Simulation summary

At the PBE0-D3(BJ)//ωB97X-D3(BJ) level, the formation of NiH(SiHCl2)(CO)3 from Ni(CO)3 and SiH2Cl2 by gas-phase oxidative addition (remark: the same calculation in ωB97M-V missed its lab check on transition metals' reaction enthalpies; the bond is only partly broken in the product) shows a 298 K reaction enthalpy of -28.3 kJ/mol.
According to rev-vdW-DF2//PBE0-D3(BJ), the gas-phase reaction Zr(N(CH3)2)4 → Zr(N(CH3)2)3 + N(CH3)2 (remark: not checked against measurements) has a ΔH_298K of reaction of 351.5 kJ/mol.
At the CCSD(T)//PBE0-D3(BJ) level, the gas-phase reaction MoF4 + NH3 → MoF3(NH2) + HF (remark: not checked against measurements) shows a ΔH_298K for the reaction of 26.7 kJ/mol.
According to CCSD(T)//PBE0-D3(BJ), the gas-phase reaction BMe2(tBu) → BHMe2 + Me2C=CH2 (remark: not checked against measurements) has a ΔH_298K for the reaction of 108.6 kJ/mol.